Calculated properties

r²SCAN on HSE06 geometries run on zinc-blende GaAs (F-43m), As on Ga's site next to a vacancy of Ga, charge 0, spin 1/2, about C1 symmetry, nucleus: As with 3 Ga at 2.41 to 2.45 Å, 3.67 Å from the atom with the most spin (remark: probably depends on the cell's size; the isotropic part lacks core polarization; in a test radical the isotropic part was over 25% off the all-electron value) finished: ⁷⁵As isotropic hyperfine coupling constant a_iso = 118 MHz, b(⁷⁵As) (anisotropic hf term, A∥ = a + 2b) = 18.3 MHz